Computed values

Ba5LaZn2Ta4O18 (space group P3) was studied in DFT (r2SCAN), where its shear modulus equals 66 GPa and its Young's modulus E equals 173 GPa.